Computed values

MACE-MPA-0 (machine-learned potential) predicts that orthorhombic TaNbRu (space group No. 42) has a mean atomic volume of 17 Å3/atom.
PBEsol gives hexagonal Zr₆CuP₂ (space group No. 189) a DOS within ~0.2 eV of EF of 0.950 states/eV per atom, a Hill shear modulus of 67.37 GPa, a VRH Young's modulus of 173.6 GPa, a C11 of 219.7 GPa, a C12 of 98.08 GPa and a C13 of 97.44 GPa.
HSE06 predicts that rhombohedral BaAs₂B₂O₇ (space group No. 155) has a computed band-gap energy of 5.1 eV.
MN12-SX predicts that hexagonal ordered W₀.₇₅Mo₀.₂₅Se₂ (space group No. 187) (same cell size and shape as W₃MoS₈) has a computed band-gap energy of 1.2 eV.